Simulation summary

We ran one-shot HSE06 on r2SCAN+rVV10 orbitals and geometries on a free-standing (-111) film of 6 cation layers cut from monoclinic (P21/c) ZrO2 (bare, doped with 1 Nb for Zr and 1 N for O per 44 Å² cell, dopants in the outermost cation layer) (remark: not checked against measurements; the k-mesh can miss a band edge) and found that its vacuum level on the side nearer the dopants minus the valence band edge energy is 7.44 eV, its ionization potential on the side away from the dopants is 7.59 eV, its electron affinity of the surface near the dopants is 2.64 eV, its electron affinity χ on the far side of the film is 2.79 eV and its theoretical band-gap energy (counting any surface states) is 4.80 eV.
When a surface Al atom (bonded to 3 O, and to Cl of the adsorbate; 0.4 Å above the adsorbate-free surface's top heavy atom) beside the adsorbed product of the step BCl3 → BCl2* + Cl* on bare alpha-Al2O3 (0001) (adsorbate coverage of 0.73 per nm²) is calculated with r2SCAN on r2SCAN+rVV10 geometries (remark: the product may have lower forms), the initial-state Bader charge of Al (no core hole) is 2.46 e and the Bader charge of Al with the core hole (hole charge included) is 2.86 e.
When the product complex of the gas-phase abstraction Hf(CH3O)4 + NH2 → Hf(CH3O)3(HCHO) + NH3 (doublet) is calculated with ωB97X-D3(BJ), the molar entropy at 298 K and 1 bar referenced to the isolated reactants is -137.4 J/(mol K), the d(Hf–N) of the additional bond between the reactants is 2.41 angstrom, the Mayer bond order for the additional inter-reactant Hf-N bond is 0.34, the Hirshfeld fragment charge (first reactant) is -0.09 e and the total spin population on the atoms of the first reactant is 0.99.
We ran r2SCAN+rVV10//rev-vdW-DF2 on the reaction O2* → 2 O* on Al/Cu-terminated η2-CuAl(001) (axes b < c < a) (remark: the same calculation in rev-vdW-DF2 missed its lab check; the saddle has no imaginary mode on a rigid slab; it probably has a faster way to split; the saddle is mainly another motion than the bond's breaking) and found that its activation barrier relative to the adsorbed reactant is 0.06 eV and its transition-state energy referenced to the vapor-phase reactant is -3.24 eV.
When SiH3N(CH3)2 adsorbed on Ni/Si-terminated NiSi(111) precovered with 6.9 Cl per nm² (1.16 nm² cell) is calculated with RPBE//rev-vdW-DF2 (remark: the same calculation in rev-vdW-DF2 missed its lab check on clean surfaces; an adsorbed state may be short-lived; it may split as it lands), the change in adsorbate binding energy from the clean surface (positive = weakened, negative = strengthened) is 0.43 eV.
When the reaction Rh(CH3C(O)CHC(CH2)O)(cod)* → Rh(cod)* + CH3C(O)CHC(CH2)O* on Rh(100) (cod: 1,5-cyclooctadiene) is calculated with r2SCAN+rVV10//rev-vdW-DF2 (remark: the same calculation in rev-vdW-DF2 missed its lab check; a bond is so stretched that an adsorbate may be little more than its pieces; the saddle has no imaginary mode on a rigid slab; the barrier may be too low, as DFT didn't follow the whole path), the activation barrier relative to the adsorbed reactant is 0.39 eV.
When a bilayer of α-In2Se3-type Al2Te3 (fourfold side down) in AbBcA BcCaB stacking (site order: bottom to top, uppercase = anion) is calculated with optB86b-vdW (remark: not checked against measurements; rough, as the gap is nearly or fully closed; sensitive to the choice of valence shells), the interlayer spacing d (between the facing atomic planes) is 3.391 angstrom.
We ran DFT-HSE06 on an N atom (bonded to 3 Si at 1.72 to 1.91 Å; 1.9 Å from the defect's centre; 5.0 Å into the amorphous Si3N4 from the other interface) at a Si dangling bond (backed by three N) (charge -1; 6.9 Å into the amorphous Si3N4 from the interface) in a stack of SiO2/Si3N4 (remark: one small model of the interface) and found that its q_IAO(N) in the ground state is -1.10 e.
When the reaction Al-N-H* + SiH2Cl2 → Al-N-SiH2Cl* + HCl (next cycle's ligand exchange; following N-H* + AlMe3 → N-AlMe2* + CH4 and then N-AlMe2* + NH3 → N-AlMe(NH2)* + CH4 and then N-AlMe(NH2)* + NH3 → N-Al(NH2)2* + CH4; the grafted Al is bonded to one N and two NH2 of the surface) on β-Si3N4(0001) with 6.0 NH2 and 6.0 NH per nm² (1.50 nm² cell) is calculated with transition-state theory on r2SCAN+rVV10 (remark: this method missed its lab check on barriers; the products lie above the transition state), the log10(k/s⁻¹) from the adsorbed state at 100 °C is 6.3, the log10(k/s⁻¹) from the adsorbed state at 200 °C is 7.5, the log10(k/s⁻¹) from the adsorbed state at 300 °C is 8.3 and the log10(k/s⁻¹) from the adsorbed state at 400 °C is 8.8.
We ran ωB97M-V on a saddle from the learned potential OrbMol-v2 on the gas-phase reaction MoO2(acac)2 + C6H5OH → MoO2(OC6H5)(acac) + Hacac (second reactant: a molecular model of a phenolic hydroxyl; surface modeled: an oxidised carbon mask, or a resist; Hacac: acetylacetone (enol), acac: acetylacetonate) (remark: not checked against measurements; DFT didn't confirm this saddle) and found that its singlet TS electronic energy with respect to the isolated reactants is -8.7 kJ mol⁻¹.
When the Si-La pair (Si_{Hf}–La_{Hf}) in HZO (Pc) (polar orthorhombic phase, Hf and Zr in alternate (001) planes, charge 0, spin 1/2, about C1 symmetry, nucleus: O with 2 Hf at 2.07 to 2.12 Å and 1 Zr at 2.14 Å, 2.55 Å from the atom with the most spin) is calculated with DFT-HSE06 (remark: a lower, rearranged state exists), the isotropic hyperfine parameter a for ¹⁷O is -9.65 MHz, the anisotropic ¹⁷O hyperfine coupling constant b (A∥ = a + 2b) is -8.79 MHz, the ¹⁷O quadrupole coupling constant is 1.59 MHz, the η_Q is 0.47, the net unpaired spin inside the atomic Voronoi polyhedron is 0.049 electrons and the local s-channel spin population (PAW-sphere projection) is 0.002 electrons.
When the O-Si pair (O_{i}–Si_{La}) in A-lanthanum oxide (charge +2, spin 1/2, about Cs symmetry, nucleus: La with 7 O at 2.33 to 2.69 Å, 3.55 Å from the atom with the most spin) is calculated with PBEsol on HSE06 geometries, the net unpaired spin inside the atomic Voronoi polyhedron is 0.009 electrons.
When O on Sb's site at the Al core of the 30° Shockley partial in aluminum antimonide (F-43m) (Burgers vector 1/6⟨112⟩, line along ⟨110⟩, glide plane (111), core structure: glide set, with its core atoms paired along the line, one defect per 17.5 Å of line) is calculated with HSE06 on r2SCAN geometries (remark: the same calculation in r2SCAN missed its lab check in Si; includes the potential of a charged line, which depends on the cell), the segregation energy to the dislocation with E_F at VBM + 0.28 eV, sign chosen so that positive means attraction is 1.33 eV and the segregation energy to the dislocation with E_F at VBM + 1.35 eV, sign chosen so that positive means attraction is 0.93 eV.
When bismuth cluster (n = 6) on a bare InP(110) substrate (lowest total energy among the structures sampled, no cluster-surface reaction) is calculated with r2SCAN+rVV10 (remark: this method missed its lab check; may include a change of the surface itself), the energy cost of splitting off one atom as an isolated adatom is 1.17 eV.
We ran optB88-vdW on rev-vdW-DF2 geometries on an ordered monolayer of the phosphonic acid C10H6F17O3P (R-PO(OH)2 → RPO3H* + H*, R = 1H,1H,2H,2H-perfluorodecyl, H* on a surface anion) on bare rutile SnO2(110) (remark: not checked against measurements; sensitive to the slab's thickness; a small difference, which magnifies errors; at one density or more, a proton has passed between the heads, so the equation gives their average form; at one density or more, protons moved, so the layer isn't quite the equation's product) and found that its incremental reaction energy per added molecule (2.33 → 3.11 nm⁻², negative if exothermic) is -2.5 eV.
When perovskite SrTiO3 with 6 Nd for Sr and 6 Al for Ti in 8 formula units (one quasi-random cell, stress-free, space group Amm2) is calculated with r2SCAN+rVV10 (remark: not checked against measurements), the average Ti bond length is 1.931 angstrom, the smallest nearest-neighbor distance around Ti is 1.913 angstrom, the effective co-ordination number of titanium is 6, the maximum Ti displacement from the ideal position is 0.02 angstrom and the maximum O displacement from the ideal position is 0.41 angstrom.
When Zr at the coincidence interface of Ir(111) with β-Si3N4(0001) (one solute atom per 1.60 nm², matched at 25:3 surface cells, rotated by 30°, Si3N4 strained by 3.2% and 3.2%) is calculated with DFT-PBEsol (remark: the same calculation in r2SCAN missed its lab check; an idealized interface, with no sites tried inside the Si3N4; the fracture surfaces are metastable), the Rice-Wang change in cleavage work per impurity atom (negative when embrittling), impurity left on the Ir side of the cleaved interface is 1.20 eV.
When the reaction N2H4* → 2 NH2* on Ru(10-15) precovered with 8.9 O per nm² (1.35 nm² cell) is calculated with rev-vdW-DF2 (remark: this method missed its lab check on clean surfaces' barriers; the layer rearranges into a higher form than its reference, and a lower one may exist; the search may have missed a lower arrangement of the layer; any barrier to entering the layer is left out), the transition-state energy referenced to the vapor-phase reactant is -1.27 eV.
We ran DFT-PBEsol on (K,Ta)-substituted perovskite CaTiO3 with 1 K_Ca and 1 Ta_Ti in a 8-f.u. cell (SQS, no configurational averaging, zero stress, space group: P1, pseudocubic axes: a ≤ b ≤ c) (remark: the same calculation in PBEsol on the r2SCAN+rVV10 structure missed its lab check) and found that its electronic dielectric constant along a is 6.07, its electronic dielectric constant ε_∞ along b is 5.96 and its electronic (ion-clamped) permittivity along c is 5.98.
We ran PBEsol at r2SCAN's lattice on B on C's site next to S on C's site in 4H-SiC (P63mc) (4H polytype, charge +1, Cs symmetry, atom: the defect's B, with 4 Si as neighbours) and found that its ω_E (stiffest axis, all other atoms clamped) is 846 cm⁻¹.
We ran r2SCAN-D4/SMD//B3LYP-D4 on Ge–Ge bond cleavage by water in the Ge cluster model Ge(GeH3)(OH)2-GeH3 in the aqueous phase (extra explicit H2O: 6, medium: pure water, mechanism: direct with no adduct) (remark: this method missed its lab check; in ωB97M-V/SMD it lies below a neighboring minimum, so is no barrier from that side) and found that its Gibbs energy ΔG of transition state 2 (transfer of hydrogen) relative to the infinitely separated reactants at 25 °C is 99.4 kJ mol⁻¹.
We ran r2SCAN+rVV10 on a surface N atom (bonded to 3 Ga, and to Zr of the adsorbate; 0.1 Å below the adsorbate-free surface's top heavy atom; one of 2 alike) beside intact adsorbed ZrCl4 on pristine GaN (10-10) facet (adsorbate coverage of 1.01 per nm²) and found that its smallest bonded N–Ga distance is 1.94 angstrom, its maximum bond distance r_max(N–Ga) is 1.99 angstrom and its distance from surface N to the bonded Zr atom of the adsorbate is 2.10 angstrom.
When an O atom (neighbours Zn at 2.07 Å (which has 3 O), Zn at 2.07 Å (4 O), Zn at 2.11 Å (5 O), Zn at 2.13 Å (5 O), Zn at 2.32 Å (5 O); 2.67 Å from the defect) at an O vacancy (charge 0; the missing O was bonded to 4 Zn; nearest metals Zn at 1.4 Å, Zn at 1.6 Å, Zn at 1.7 Å, Zn at 2.3 Å and Zn at 3.1 Å) in amorphous InZnO_x (In/Zn = 1/2) (1 eV line broadening, absolute energy scale set by the measured peak of ZnO) is calculated with r2SCAN with half a core hole (remark: such values missed their lab check; a learned potential made the glass), the E_onset (O K-edge, σ = 0.25 Mb) is 531.17 eV, the centre of gravity of the oxygen K-edge X-ray absorption spectrum over 528–548 eV is 538.30 eV, the oxygen K-edge absorption peak energy (1st of 4 peaks) is 533.9 eV, the energy position of oxygen K-edge XANES peak 2 of 4 is 536.8 eV, the O K-edge photoabsorption peak location (no. 3 of 4) is 541.6 eV and the O K-edge NEXAFS peak position (4th of 4) is 546.0 eV.
We ran RPBE//rev-vdW-DF2 on RhCl adsorbed on Al/Rh-terminated RhAl(110) precovered with 4.9 I per nm² (1.01 nm² cell) (remark: the same calculation in rev-vdW-DF2 missed its lab check on clean surfaces) and found that its energy of formation from Rh(s), HCl(g) and H2(g) is 0.09 eV and its change in adsorbate binding energy from the clean surface (positive = weakened, negative = strengthened) is 0.06 eV.